Task: estimate the vdW-DF-C09 result for cubic HfO2.
Answer: relative energy vs. the Pca21 polymorph 52.68 meV per atom